Calculated properties

Crystal; Symmetry; System; measured; Method; Result
SiC; #194; at 4 GPa; SiC (α (6H), P63mc) at ambient pressure: density = 3.2 g/cm³; rev-vdW-DF2; "lattice constant a 3.082 Å; lattice constant c 6.433 Å; density 2.517 g/cm³; mean distance to the nearest neighbour 1.779 Å; shortest distance from Si to its first shell of neighbours 1.779 Å; longest distance from Si to its first shell of neighbours 1.779 Å"
Ba₂RuVO₆; #123; +2% uniaxial strain along [110], other dimensions held; -; DFT (PBE); theoretical band gap 0.0 eV